Calculated properties

crystal  space group  case  method  remark  result  experiment
ZnTiO3  Pna21  (010) surface, 7.6 Å film  PBE+U  -  ionization potential 6.98 eV  -
SnHfS4  -  (110)-oriented film, approx. thickness: 8 Å, orientation: {100} (parent cubic basis), substitution: Te for outermost S  HSE06@PBE  -  electron affinity 4.99 eV  -
tetragonal HfO2  -  (100)-oriented surface, slab thickness = 7.1 Å  DFT (PBEsol)  -  ionization potential 5.82 eV  -
TiTaRuCo  P4mm  -  BLYP  doubtful: it includes the strain energy of another functional's geometry  formation energy -0.37 eV per atom  -
defect chalcopyrite Al2CdS4  -  -  HSE06@PBE  -  theoretical largest gap near E_F 4.017 eV; theoretical energy gap between occupied and unoccupied states 4.017 eV  band gap 4.2 eV (tetragonal, approximate)
monoclinic ordered MoS0.5Se1.5  Cm, monoclinic  -  optB88-vdW  -  electron band mass 0.73 mₑ  -
rhombohedral NbHfCN  R3m, rhombohedral  -  r2SCAN meta-GGA  -  near-Fermi-level density of states (DOS, window half-width ≈ 0.4 eV) 0.298 states/eV per atom  -
hexagonal CoRh  P63/mmc, hexagonal  (10-10)-oriented surface, slab thickness = 9.1 Å  WC  doubtful: it includes the strain energy of another functional's geometry  surface energy σ 2.44 J m⁻²  -